Relaxed structures from a DFT study of the reaction N-H* + Sb(OEt)3 → N-Sb(OEt)2* + EtOH (first ligand exchange) on β-Si3N4(0001) with 6.0 NH2 and 6.0 NH per nm²

They can include metastable forms and reference structures, such as a clean host or a free molecule. Learned potentials proposed many of the starting structures, and made any amorphous part.

A slab (C6H60N69O3SbSi45), relaxed in r2SCAN+rVV10 with the first 60 atoms held:
184
Lattice="13.1581 0 0 -6.5791 11.3953 0 0 0 27.5" pbc="T T F"
H 10.907 0.976 6
H 6.859 1.361 6
H 1.971 1.461 6
H 4.328 4.775 6
H 0.28 5.159 6
H 8.55 5.26 6
H -2.251 8.573 6
H 6.859 8.958 6
H 1.971 9.058 6
H 4.546 1.866 6.36
H -0.657 2.727 6.36
H 9.269 3.005 6.359
H -2.033 5.664 6.36
H 5.922 6.525 6.36
H 2.689 6.803 6.359
H 4.546 9.463 6.36
H -0.657 10.323 6.36
H -3.89 10.602 6.359
N 8.772 0 7.197
Si 10.487 0.212 7.197
Si 7.731 1.379 7.197
Si 1.52 2.207 7.197
N -0.203 2.392 7.197
N 4.609 2.426 7.197
N 8.752 2.779 7.197
N 2.193 3.798 7.197
Si 3.908 4.011 7.197
Si 1.152 5.177 7.197
Si 8.099 6.006 7.197
N -1.97 6.225 7.197
N 6.376 6.191 7.197
N 2.173 6.577 7.197
N -4.386 7.597 7.197
Si -2.672 7.809 7.197
Si 7.731 8.975 7.197
Si 1.52 9.804 7.197
N -0.203 9.989 7.197
N 4.609 10.023 7.197
N -4.406 10.375 7.197
N 4.386 0 8.649
N 10.985 1.02 8.649
N 1.97 1.372 8.649
N 6.783 1.406 8.649
Si 5.059 1.591 8.649
Si -1.152 2.42 8.649
Si 9.251 3.586 8.649
N -2.193 3.799 8.649
N 4.406 4.818 8.649
N 0.203 5.205 8.649
N 8.549 5.171 8.649
Si -1.52 5.389 8.649
Si 5.427 6.218 8.649
Si 2.672 7.384 8.649
N 4.386 7.597 8.649
N -2.173 8.617 8.649
N 1.97 8.969 8.649
N 6.782 9.003 8.649
Si 5.059 9.188 8.649
Si -1.152 10.017 8.649
Si -3.908 11.183 8.649
N 8.773 0 10.129
Si 10.493 0.202 10.103
Si 7.739 1.39 10.102
Si 1.505 2.209 10.102
N -0.219 2.392 10.095
N 4.619 2.415 10.094
N 8.76 2.792 10.094
N 2.193 3.799 10.129
Si 3.913 3.999 10.102
Si 1.157 5.188 10.103
Si 8.086 6.005 10.103
N -1.962 6.211 10.094
N 6.36 6.189 10.095
N 2.18 6.591 10.095
N -4.386 7.596 10.129
Si -2.665 7.796 10.102
Si 7.739 8.986 10.101
Si 1.506 9.806 10.102
N -0.219 9.987 10.094
N 4.619 10.011 10.095
N -4.4 10.39 10.094
N 4.386 0.001 11.642
N 10.988 1.007 11.557
N 1.952 1.379 11.557
N 6.798 1.418 11.558
Si 5.079 1.585 11.553
Si -1.162 2.411 11.557
Si 9.248 3.598 11.557
N -2.193 3.798 11.648
N 4.408 4.801 11.559
N 0.212 5.213 11.555
N 8.535 5.173 11.555
Si -1.507 5.385 11.556
Si 5.415 6.204 11.555
Si 2.665 7.402 11.554
N -2.171 8.598 11.556
N 1.954 8.976 11.559
N 6.797 9.012 11.558
Si 5.078 9.184 11.553
Si -1.167 10.004 11.552
Si -3.912 11.203 11.552
N 4.386 7.597 11.655
N -0.156 2.424 12.94
N 4.564 2.446 12.935
N 8.758 2.72 12.94
N -2.022 6.249 12.938
N 6.427 6.203 12.93
N 2.157 6.525 12.927
N -0.164 10.02 12.933
N 4.576 10.062 12.928
N -4.401 10.327 12.933
Si 10.48 0.233 13.023
Si 7.726 1.36 13.023
Si 1.538 2.211 13.023
Si 3.897 4.016 13.017
Si 1.136 5.158 13.021
Si 8.122 6.002 13.021
Si -2.684 7.823 13.022
Si 7.732 8.965 13.016
Si 1.527 9.81 13.017
N 2.195 3.802 13.181
N 8.768 7.596 13.179
N 2.197 11.39 13.181
H 4.149 1.814 13.619
H 9.508 2.68 13.63
H -0.495 3.095 13.63
H -2.435 5.62 13.626
H 2.874 6.528 13.645
H 6.066 6.831 13.642
H 4.228 9.437 13.647
H -3.65 10.287 13.621
H -0.504 10.693 13.619
N 10.92 1.114 14.442
N 6.727 1.287 14.431
N 2.101 1.384 14.431
N 0.149 5.094 14.436
N 8.673 5.18 14.435
N -2.249 8.725 14.429
H 11.901 1.334 14.546
N 4.382 4.858 14.463
H -0.535 5.831 14.539
N 2.009 8.968 14.46
N 6.768 8.956 14.463
H 1.794 0.432 14.573
H 6.053 2.025 14.568
H 8.373 4.222 14.55
H 5.379 4.903 14.63
H 1.544 8.088 14.645
H -1.272 8.94 14.567
H 6.248 9.801 14.668
H 10.558 0.693 15.289
H 7.225 1.076 15.285
H 2.038 1.923 15.284
H 3.891 4.545 15.293
H 0.692 4.994 15.285
H 8.516 5.706 15.286
H -2.682 8.403 15.284
H 7.281 8.651 15.282
H 2.022 9.55 15.29
Sb 4.36 7.611 15.585
O 2.905 6.65 16.568
O 4.198 9.333 16.585
H 6.59 4.302 16.654
O 5.855 6.898 16.708
H 0.269 7.006 16.85
H 6.098 11.062 17.229
H 6.829 9.455 17.409
C 6.719 4.835 17.599
H 7.731 5.247 17.622
H 4.678 5.515 17.72
C 5.69 5.939 17.74
C 0.815 6.676 17.737
C 2.241 7.185 17.701
H 2.247 8.282 17.675
H 0.795 5.584 17.764
C 6.112 10.155 17.839
C 4.73 9.532 17.886
H 6.626 4.115 18.416
H 4.771 8.589 18.446
H 4.037 10.193 18.421
H 2.771 6.884 18.617
H 0.294 7.049 18.622
H 5.811 6.437 18.713
H 6.451 10.42 18.843

A slab (C6H60N69O3SbSi45), relaxed in r2SCAN+rVV10 with the first 60 atoms held:
184
Lattice="13.1581 0 0 -6.5791 11.3953 0 0 0 27.5" pbc="T T F"
H 10.907 0.976 6
H 6.859 1.361 6
H 1.971 1.461 6
H 4.328 4.775 6
H 0.28 5.159 6
H 8.55 5.26 6
H -2.251 8.573 6
H 6.859 8.958 6
H 1.971 9.058 6
H 4.546 1.866 6.36
H -0.657 2.727 6.36
H 9.269 3.005 6.359
H -2.033 5.664 6.36
H 5.922 6.525 6.36
H 2.689 6.803 6.359
H 4.546 9.463 6.36
H -0.657 10.323 6.36
H -3.89 10.602 6.359
N 8.772 0 7.197
Si 10.487 0.212 7.197
Si 7.731 1.379 7.197
Si 1.52 2.207 7.197
N -0.203 2.392 7.197
N 4.609 2.426 7.197
N 8.752 2.779 7.197
N 2.193 3.798 7.197
Si 3.908 4.011 7.197
Si 1.152 5.177 7.197
Si 8.099 6.006 7.197
N -1.97 6.225 7.197
N 6.376 6.191 7.197
N 2.173 6.577 7.197
N -4.386 7.597 7.197
Si -2.672 7.809 7.197
Si 7.731 8.975 7.197
Si 1.52 9.804 7.197
N -0.203 9.989 7.197
N 4.609 10.023 7.197
N -4.406 10.375 7.197
N 4.386 0 8.649
N 10.985 1.02 8.649
N 1.97 1.372 8.649
N 6.783 1.406 8.649
Si 5.059 1.591 8.649
Si -1.152 2.42 8.649
Si 9.251 3.586 8.649
N -2.193 3.799 8.649
N 4.406 4.818 8.649
N 0.203 5.205 8.649
N 8.549 5.171 8.649
Si -1.52 5.389 8.649
Si 5.427 6.218 8.649
Si 2.672 7.384 8.649
N 4.386 7.597 8.649
N -2.173 8.617 8.649
N 1.97 8.969 8.649
N 6.782 9.003 8.649
Si 5.059 9.188 8.649
Si -1.152 10.017 8.649
Si -3.908 11.183 8.649
N 8.773 0 10.129
Si 10.493 0.202 10.103
Si 7.739 1.39 10.102
Si 1.505 2.209 10.102
N -0.219 2.392 10.095
N 4.619 2.414 10.094
N 8.76 2.792 10.095
N 2.193 3.799 10.13
Si 3.913 3.998 10.101
Si 1.157 5.188 10.103
Si 8.087 6.005 10.103
N -1.962 6.211 10.095
N 6.36 6.189 10.094
N 2.18 6.591 10.095
N -4.386 7.596 10.13
Si -2.665 7.796 10.101
Si 7.739 8.986 10.101
Si 1.506 9.806 10.102
N -0.219 9.987 10.093
N 4.618 10.011 10.095
N -4.4 10.39 10.094
N 4.386 0 11.641
N 10.988 1.007 11.557
N 1.952 1.38 11.557
N 6.798 1.419 11.557
Si 5.079 1.584 11.553
Si -1.161 2.41 11.558
Si 9.248 3.599 11.558
N -2.193 3.798 11.649
N 4.408 4.801 11.558
N 0.212 5.213 11.556
N 8.536 5.173 11.557
Si -1.507 5.385 11.557
Si 5.415 6.205 11.553
Si 2.665 7.403 11.554
N -2.171 8.598 11.556
N 1.953 8.977 11.559
N 6.797 9.013 11.558
Si 5.078 9.184 11.554
Si -1.168 10.004 11.552
Si -3.912 11.203 11.552
N 4.386 7.597 11.654
N -0.156 2.424 12.94
N 4.563 2.446 12.933
N 8.756 2.722 12.941
N 6.427 6.205 12.927
N -2.021 6.25 12.939
N 2.157 6.525 12.927
N -0.164 10.02 12.932
N 4.574 10.061 12.928
N -4.401 10.327 12.933
Si 10.479 0.233 13.023
Si 7.725 1.36 13.023
Si 1.539 2.211 13.023
Si 3.897 4.016 13.015
Si 1.137 5.158 13.022
Si 8.122 6.003 13.022
Si -2.684 7.824 13.022
Si 7.731 8.966 13.017
Si 1.527 9.81 13.019
N 2.196 3.803 13.182
N 8.768 7.597 13.18
N 2.196 11.391 13.182
H 4.147 1.814 13.618
H 9.507 2.68 13.631
H -0.495 3.094 13.63
H -2.43 5.621 13.629
H 2.869 6.539 13.649
H 6.068 6.835 13.637
H 4.225 9.436 13.646
H -3.649 10.286 13.62
H -0.505 10.692 13.619
N 10.92 1.116 14.441
N 6.726 1.285 14.43
N 2.103 1.384 14.431
N 0.151 5.095 14.437
N 8.664 5.182 14.441
N -2.248 8.728 14.427
H 11.901 1.333 14.547
N 4.397 4.852 14.461
H -0.53 5.834 14.546
N 2.008 8.97 14.461
N 6.765 8.958 14.461
H 1.796 0.433 14.575
H 6.052 2.023 14.571
H 8.368 4.223 14.56
H 5.399 4.867 14.612
H 1.546 8.089 14.649
H -1.271 8.94 14.569
H 6.245 9.801 14.668
H 10.554 0.701 15.289
H 7.221 1.066 15.284
H 2.042 1.925 15.284
H 3.916 4.53 15.293
H 0.691 4.982 15.286
H 8.524 5.714 15.291
H -2.689 8.418 15.281
H 7.269 8.641 15.281
H 2.031 9.551 15.291
Sb 4.393 7.576 15.576
O 2.984 6.583 16.595
O 4.259 9.279 16.606
O 5.932 6.891 16.658
H 6.331 4.872 16.82
H 0.349 6.894 16.935
H 6.143 11.009 17.313
C 5.895 5.692 17.412
H 6.879 9.397 17.438
H 4.861 5.407 17.645
C 2.335 7.093 17.748
H 2.321 8.191 17.736
H 0.919 5.468 17.815
C 0.918 6.56 17.805
C 4.781 9.45 17.916
C 6.159 10.082 17.89
H 7.721 6.147 18.463
H 4.828 8.494 18.451
H 4.08 10.095 18.462
C 6.689 5.87 18.69
H 2.888 6.79 18.65
H 0.409 6.909 18.706
H 6.498 10.311 18.904
H 6.7 4.945 19.27
H 6.254 6.66 19.306

A slab (C6H60N69O3SbSi45), relaxed in r2SCAN+rVV10 with the first 60 atoms held:
184
Lattice="13.1581 0 0 -6.5791 11.3953 0 0 0 27.5" pbc="T T F"
H 10.907 0.976 6
H 6.859 1.361 6
H 1.971 1.461 6
H 4.328 4.775 6
H 0.28 5.159 6
H 8.55 5.26 6
H -2.251 8.573 6
H 6.859 8.958 6
H 1.971 9.058 6
H 4.546 1.866 6.36
H -0.657 2.727 6.36
H 9.269 3.005 6.359
H -2.033 5.664 6.36
H 5.922 6.525 6.36
H 2.689 6.803 6.359
H 4.546 9.463 6.36
H -0.657 10.323 6.36
H -3.89 10.602 6.359
N 8.772 0 7.197
Si 10.487 0.212 7.197
Si 7.731 1.379 7.197
Si 1.52 2.207 7.197
N -0.203 2.392 7.197
N 4.609 2.426 7.197
N 8.752 2.779 7.197
N 2.193 3.798 7.197
Si 3.908 4.011 7.197
Si 1.152 5.177 7.197
Si 8.099 6.006 7.197
N -1.97 6.225 7.197
N 6.376 6.191 7.197
N 2.173 6.577 7.197
N -4.386 7.597 7.197
Si -2.672 7.809 7.197
Si 7.731 8.975 7.197
Si 1.52 9.804 7.197
N -0.203 9.989 7.197
N 4.609 10.023 7.197
N -4.406 10.375 7.197
N 4.386 0 8.649
N 10.985 1.02 8.649
N 1.97 1.372 8.649
N 6.783 1.406 8.649
Si 5.059 1.591 8.649
Si -1.152 2.42 8.649
Si 9.251 3.586 8.649
N -2.193 3.799 8.649
N 4.406 4.818 8.649
N 0.203 5.205 8.649
N 8.549 5.171 8.649
Si -1.52 5.389 8.649
Si 5.427 6.218 8.649
Si 2.672 7.384 8.649
N 4.386 7.597 8.649
N -2.173 8.617 8.649
N 1.97 8.969 8.649
N 6.782 9.003 8.649
Si 5.059 9.188 8.649
Si -1.152 10.017 8.649
Si -3.908 11.183 8.649
N 8.773 0 10.129
Si 10.493 0.203 10.103
Si 7.739 1.391 10.102
Si 1.505 2.209 10.102
N -0.219 2.392 10.095
N 4.619 2.414 10.093
N 8.76 2.792 10.095
N 2.192 3.799 10.129
Si 3.912 3.998 10.102
Si 1.157 5.188 10.103
Si 8.087 6.005 10.103
N -1.962 6.211 10.095
N 6.36 6.189 10.095
N 2.18 6.591 10.095
N -4.386 7.596 10.13
Si -2.666 7.796 10.102
Si 7.739 8.986 10.102
Si 1.507 9.806 10.102
N -0.219 9.986 10.094
N 4.619 10.011 10.094
N -4.401 10.39 10.094
N 4.386 0 11.641
N 10.988 1.009 11.556
N 1.952 1.379 11.557
N 6.798 1.418 11.556
Si 5.079 1.584 11.552
Si -1.161 2.411 11.558
Si 9.248 3.599 11.558
N -2.193 3.798 11.649
N 4.407 4.801 11.558
N 0.212 5.214 11.556
N 8.537 5.174 11.556
Si -1.507 5.386 11.557
Si 5.414 6.204 11.553
Si 2.665 7.403 11.555
N -2.17 8.597 11.557
N 1.954 8.977 11.56
N 6.797 9.013 11.558
Si 5.077 9.185 11.553
Si -1.167 10.003 11.553
Si -3.911 11.203 11.552
N 4.386 7.597 11.654
N -0.156 2.424 12.94
N 4.563 2.445 12.932
N 8.755 2.723 12.94
N -2.023 6.249 12.939
N 6.429 6.2 12.925
N 2.156 6.527 12.928
N -0.164 10.019 12.934
N 4.574 10.065 12.925
N -4.399 10.325 12.933
Si 10.478 0.235 13.022
Si 7.724 1.361 13.022
Si 1.539 2.212 13.023
Si 3.898 4.015 13.017
Si 1.137 5.16 13.023
Si 8.122 6.001 13.023
Si -2.684 7.824 13.023
Si 7.732 8.965 13.016
Si 1.528 9.81 13.02
N 2.195 3.803 13.182
N 8.767 7.597 13.183
N 2.195 11.392 13.181
H 4.15 1.814 13.618
H 9.505 2.682 13.631
H -0.495 3.095 13.63
H -2.432 5.62 13.629
H 4.218 9.443 13.644
H -3.645 10.283 13.618
H -0.504 10.693 13.619
H 2.869 6.539 13.65
H 6.058 6.803 13.651
N 10.917 1.116 14.441
N 6.724 1.285 14.429
N 2.104 1.384 14.43
N 0.151 5.098 14.439
N 8.664 5.181 14.442
N -2.249 8.725 14.431
N 4.389 4.85 14.462
H -0.53 5.837 14.545
N 2.013 8.973 14.464
N 6.763 8.981 14.464
H 1.8 0.431 14.57
H 11.896 1.34 14.554
H 6.051 2.024 14.572
H 8.366 4.223 14.558
H 5.385 4.87 14.644
H -1.272 8.939 14.57
H 6.254 9.842 14.628
H 1.554 8.092 14.658
H 10.539 0.712 15.289
H 7.216 1.061 15.282
H 2.044 1.921 15.283
H 3.878 4.567 15.29
H 0.691 4.989 15.289
H 8.512 5.713 15.29
H -2.682 8.401 15.285
H 7.284 8.713 15.292
H 2.032 9.56 15.29
Sb 4.415 7.624 15.529
O 4.274 9.345 16.538
O 2.993 6.673 16.566
O 5.965 6.903 16.573
H 5.724 10.739 16.957
H 0.395 6.884 17.1
H 6.493 5.028 17.205
C 5.272 9.845 17.413
C 5.853 5.862 17.529
H 4.825 5.482 17.579
H 6.072 9.109 17.556
C 2.424 7.158 17.771
H 2.379 8.254 17.769
H 1.076 5.482 17.939
C 1.035 6.573 17.929
H 3.054 6.868 18.626
H 3.862 10.939 18.626
C 4.663 10.208 18.753
C 6.294 6.345 18.898
H 7.315 6.73 18.856
H 0.576 6.908 18.863
H 4.24 9.324 19.234
H 5.642 7.147 19.25
H 5.418 10.634 19.417
H 6.262 5.53 19.625

A slab (C6H60N69O3SbSi45), relaxed in r2SCAN+rVV10 with the first 60 atoms held:
184
Lattice="13.1581 0 0 -6.5791 11.3953 0 0 0 27.5" pbc="T T F"
H 10.907 0.976 6
H 6.859 1.361 6
H 1.971 1.461 6
H 4.328 4.775 6
H 0.28 5.159 6
H 8.55 5.26 6
H -2.251 8.573 6
H 6.859 8.958 6
H 1.971 9.058 6
H 4.546 1.866 6.36
H -0.657 2.727 6.36
H 9.268 3.005 6.359
H -2.033 5.664 6.36
H 5.922 6.525 6.36
H 2.69 6.803 6.359
H 4.546 9.463 6.36
H -0.657 10.323 6.36
H -3.89 10.602 6.359
N 8.772 0 7.197
Si 10.487 0.212 7.197
Si 7.731 1.378 7.197
Si 1.52 2.207 7.197
N -0.203 2.392 7.197
N 4.609 2.426 7.197
N 8.752 2.779 7.197
N 2.193 3.798 7.197
Si 3.908 4.011 7.197
Si 1.152 5.177 7.197
Si 8.099 6.006 7.197
N -1.97 6.225 7.197
N 6.376 6.19 7.197
N 2.173 6.577 7.197
N -4.386 7.597 7.197
Si -2.672 7.809 7.197
Si 7.731 8.975 7.197
Si 1.52 9.804 7.197
N -0.203 9.989 7.197
N 4.609 10.023 7.197
N -4.406 10.375 7.197
N 4.386 0 8.649
N 10.985 1.02 8.649
N 1.97 1.372 8.649
N 6.782 1.406 8.649
Si 5.059 1.591 8.649
Si -1.152 2.42 8.649
Si 9.251 3.586 8.649
N -2.193 3.798 8.649
N 4.406 4.818 8.649
N 0.203 5.205 8.649
N 8.549 5.171 8.649
Si -1.52 5.39 8.649
Si 5.427 6.218 8.649
Si 2.672 7.384 8.649
N 4.386 7.597 8.649
N -2.173 8.617 8.649
N 1.97 8.969 8.649
N 6.782 9.003 8.649
Si 5.059 9.188 8.649
Si -1.152 10.017 8.649
Si -3.908 11.183 8.649
N 8.773 0 10.129
Si 10.494 0.201 10.104
Si 7.739 1.39 10.102
Si 1.505 2.209 10.103
N -0.221 2.391 10.097
N 4.619 2.415 10.094
N 8.759 2.793 10.095
N 2.193 3.799 10.128
Si 3.913 3.999 10.102
Si 1.158 5.187 10.103
Si 8.085 6.006 10.103
N -1.964 6.211 10.094
N 6.359 6.191 10.097
N 2.181 6.59 10.094
N -4.387 7.597 10.131
Si -2.666 7.797 10.102
Si 7.739 8.987 10.102
Si 1.507 9.806 10.101
N -0.218 9.987 10.093
N 4.618 10.009 10.097
N -4.4 10.39 10.094
N 4.387 0.002 11.639
N 10.991 1.001 11.561
N 1.95 1.379 11.557
N 6.798 1.418 11.557
Si 5.079 1.587 11.553
Si -1.163 2.409 11.561
Si 9.244 3.6 11.559
N 10.962 3.797 11.65
N 4.411 4.8 11.559
N 0.211 5.213 11.554
N 8.529 5.175 11.557
Si -1.507 5.384 11.554
Si 5.417 6.203 11.56
Si 2.667 7.399 11.554
N -2.169 8.599 11.555
N 1.955 8.974 11.556
N 6.798 9.015 11.561
Si 5.078 9.182 11.556
Si -1.167 10.006 11.55
Si -3.91 11.205 11.551
N 4.387 7.595 11.657
N -0.159 2.422 12.944
N 4.564 2.447 12.936
N 8.752 2.72 12.94
N -2.022 6.249 12.935
N 6.425 6.212 12.942
N 2.164 6.52 12.924
N -0.165 10.02 12.93
N 4.57 10.051 12.938
N -4.39 10.325 12.93
Si 10.477 0.227 13.026
Si 7.724 1.357 13.023
Si 1.536 2.211 13.024
Si 3.894 4.016 13.016
Si 1.134 5.158 13.021
Si 8.122 6.008 13.022
Si -2.678 7.824 13.021
Si 7.737 8.968 13.016
Si 1.526 9.807 13.011
N 2.193 3.801 13.174
N -4.385 7.598 13.186
N 2.195 11.387 13.18
H 4.148 1.815 13.62
H 9.504 2.681 13.628
H -0.493 3.093 13.637
H -2.44 5.616 13.616
H 2.893 6.502 13.63
H 6.062 6.85 13.646
H 4.218 9.418 13.649
H -3.638 10.288 13.617
H -0.503 10.694 13.617
N 10.909 1.115 14.442
N 6.726 1.277 14.43
N 2.103 1.385 14.432
N 0.148 5.102 14.439
N 8.694 5.175 14.422
N -2.242 8.722 14.432
N 4.368 4.873 14.451
H -0.542 5.839 14.497
N 1.988 8.957 14.459
N 6.772 8.965 14.459
H 1.791 0.435 14.576
H 11.885 1.338 14.577
H 6.053 2.015 14.577
H 8.385 4.227 14.578
H 5.366 4.934 14.613
H 1.488 8.091 14.63
H -1.265 8.933 14.575
H 6.18 9.778 14.585
H 10.492 0.755 15.291
H 7.217 1.047 15.283
H 2.037 1.928 15.282
H 3.88 4.568 15.285
H 0.73 5.121 15.27
H 8.693 5.715 15.275
H -2.676 8.399 15.286
H 7.337 8.817 15.287
H 1.947 9.544 15.287
Sb 4.048 7.601 15.837
H 6.714 6.522 16.076
O 2.423 6.583 16.331
H -0.099 7.226 16.836
H 5.972 4.285 16.877
O 3.558 9.215 16.909
C 6.417 6.385 17.129
H 5.534 11.007 17.061
H 0.887 8.617 17.328
H 6.267 9.42 17.347
H 7.625 4.614 17.422
O 5.087 6.813 17.35
C 6.582 4.928 17.516
C 1.839 6.708 17.625
C 0.609 7.594 17.584
H 7.098 7.006 17.731
C 5.617 10.186 17.777
H 1.569 5.699 17.958
C 4.251 9.601 18.086
H 2.564 7.098 18.348
H 6.267 4.777 18.549
H 0.107 7.604 18.555
H 3.625 10.353 18.581
H 6.096 10.563 18.684
H 4.361 8.754 18.771

A slab (C4H54N69O2SbSi45), relaxed in r2SCAN+rVV10 with the first 60 atoms held:
175
Lattice="13.1581 0 0 -6.5791 11.3953 0 0 0 27.5" pbc="T T F"
H 10.907 0.976 6
H 6.859 1.361 6
H 1.971 1.461 6
H 4.328 4.775 6
H 0.28 5.159 6
H 8.55 5.26 6
H -2.251 8.573 6
H 6.859 8.958 6
H 1.971 9.058 6
H 4.546 1.866 6.36
H -0.657 2.727 6.36
H 9.269 3.005 6.359
H -2.033 5.664 6.36
H 5.922 6.525 6.36
H 2.689 6.803 6.359
H 4.546 9.463 6.36
H -0.657 10.323 6.36
H -3.89 10.602 6.359
N 8.772 0 7.197
Si 10.487 0.212 7.197
Si 7.731 1.379 7.197
Si 1.52 2.207 7.197
N -0.203 2.392 7.197
N 4.609 2.426 7.197
N 8.752 2.779 7.197
N 2.193 3.798 7.197
Si 3.908 4.011 7.197
Si 1.152 5.177 7.197
Si 8.099 6.006 7.197
N -1.97 6.225 7.197
N 6.376 6.191 7.197
N 2.173 6.577 7.197
N -4.386 7.597 7.197
Si -2.672 7.809 7.197
Si 7.731 8.975 7.197
Si 1.52 9.804 7.197
N -0.203 9.989 7.197
N 4.609 10.023 7.197
N -4.406 10.375 7.197
N 4.386 0 8.649
N 10.985 1.02 8.649
N 1.97 1.372 8.649
N 6.783 1.406 8.649
Si 5.059 1.591 8.649
Si -1.152 2.42 8.649
Si 9.251 3.586 8.649
N -2.193 3.799 8.649
N 4.406 4.818 8.649
N 0.203 5.205 8.649
N 8.549 5.171 8.649
Si -1.52 5.389 8.649
Si 5.427 6.218 8.649
Si 2.672 7.384 8.649
N 4.386 7.597 8.649
N -2.173 8.617 8.649
N 1.97 8.969 8.649
N 6.782 9.003 8.649
Si 5.059 9.188 8.649
Si -1.152 10.017 8.649
Si -3.908 11.183 8.649
N 8.772 0.001 10.131
Si 10.493 0.201 10.102
Si 7.737 1.391 10.105
Si 1.505 2.208 10.102
N -0.22 2.39 10.096
N 4.62 2.412 10.096
N 8.759 2.793 10.093
N 2.193 3.798 10.13
Si 3.915 3.997 10.101
Si 1.16 5.188 10.102
Si 8.085 6.007 10.101
N -1.962 6.213 10.094
N 6.36 6.19 10.094
N 2.182 6.59 10.096
N 8.769 7.597 10.127
Si -2.669 7.797 10.102
Si 7.737 8.988 10.101
Si 1.508 9.807 10.098
N -0.218 9.986 10.097
N 4.617 10.011 10.094
N -4.4 10.39 10.095
N 1.967 8.977 11.548
N 10.984 1.003 11.557
N 1.952 1.378 11.556
N 6.799 1.412 11.561
Si 5.081 1.583 11.559
Si -1.165 2.408 11.559
Si 9.247 3.604 11.552
N -2.192 3.801 11.649
N 4.409 4.803 11.555
N 0.217 5.223 11.556
N 8.535 5.179 11.554
Si -1.503 5.388 11.556
Si 5.418 6.206 11.556
Si 2.671 7.399 11.556
N -2.183 8.602 11.556
N 6.793 9.017 11.555
Si 5.074 9.186 11.555
Si -1.17 10.001 11.552
Si -3.915 11.2 11.556
N 4.388 7.598 11.653
N -2.195 11.393 11.652
N -0.156 2.419 12.938
N 4.553 2.45 12.934
N 8.746 2.732 12.928
N 6.423 6.214 12.937
N -2.012 6.257 12.939
N 2.174 6.531 12.947
N -0.154 9.973 12.921
N 4.561 10.059 12.935
N -4.414 10.326 12.939
Si 10.47 0.236 13.026
Si 7.721 1.375 13.042
Si 1.538 2.213 13.018
Si 3.897 4.025 13.016
Si 1.142 5.165 13.021
Si 8.118 6.005 13.02
Si -2.683 7.826 13.025
Si 7.72 8.959 13.018
Si 1.537 9.795 13.008
N 2.192 3.804 13.184
N 8.769 7.597 13.18
N 2.182 11.389 13.2
H 4.141 1.822 13.622
H 9.476 2.728 13.638
H -0.498 3.092 13.622
H -2.424 5.623 13.624
H 2.942 6.467 13.616
H 6.08 6.886 13.622
H 4.194 9.422 13.637
H -3.66 10.289 13.623
H -0.597 10.357 13.747
N 10.911 1.134 14.424
N 2.101 1.382 14.431
N 4.347 4.921 14.425
N 0.135 5.091 14.422
N 8.677 5.176 14.429
N 6.719 8.893 14.427
N 6.859 1.489 14.523
H 6.122 2.183 14.529
H 5.331 5.115 14.55
H 1.768 8.024 14.538
N -2.279 8.711 14.454
N 2.037 9.001 14.465
H 1.768 0.438 14.566
H 11.88 1.351 14.595
H 8.343 4.238 14.597
H -0.535 5.836 14.552
H 6.084 9.662 14.587
H -1.327 8.854 14.765
H 6.521 0.634 14.945
H -2.868 8.48 15.242
H 10.386 0.978 15.27
H 2.021 1.924 15.28
H 3.933 4.573 15.279
H 0.637 4.895 15.277
H 8.655 5.728 15.275
H 7.202 8.633 15.276
O -0.069 10.168 16.019
Sb 1.929 10.081 16.153
H 2.851 6.302 16.262
H 0.62 7.408 16.385
H -1.775 11.146 16.53
C -0.852 10.813 17.021
H 1.721 5.263 17.16
C 2.249 6.22 17.17
C 1.274 7.376 17.268
H 6.236 0.319 17.392
O 1.993 8.591 17.43
H -1.671 8.98 17.799
H 2.921 6.228 18.029
H 0.621 7.252 18.14
C -1.175 9.879 18.171
H -0.266 9.575 18.691
H -1.839 10.369 18.887
